Simulation summary

r2SCAN+D3(BJ) predicts that hexagonal B6N5Sb in P-6m2 has a DOS within ~0.4 eV of EF of 0.094 states/eV per atom.

PBEsol gives Co2Pt3Si10 in I4/mmm a DOS within ~0.4 eV of EF of 0.193 states/eV per atom.

LDA predicts that trigonal ordered CuS0.5Se0.5 in P3m1 (uniaxially strained by +1.5% along [0001], zero transverse strain) has a DOS within ~0.4 eV of EF of 0.352 states/eV per atom.

AM05 gives zeta phase Zn13Fe ((001) in-plane biaxial strain of +1.5%) a DOS within ~0.4 eV of EF of 0.298 states/eV per atom.

PBE gives HfZr6CN6 in Cm (+1.5% biaxial strain in the (100) plane) a DOS within ~0.4 eV of EF of 0.302 states/eV per atom.

PBEsol gives monoclinic ordered Sn0.5Ge0.5 in Pm a DOS within ~0.4 eV of EF of 0.086 states/eV per atom.

r2SCAN gives rhombohedral Mo-Al compound MoAl5 in R-3c a DOS within ~0.4 eV of EF of 0.236 states/eV per atom.

PBE predicts that orthorhombic tungsten vanadium sulfide W3VS8 in Pmm2 ([001]–[100] shear strain: +1.2%) has a DOS within ~0.4 eV of EF of 0.233 states/eV per atom.